{"formula": "RbLiHgF6", "sg": "P312", "xc": "HSE06", "volume [Å³ per atom]": 17.7}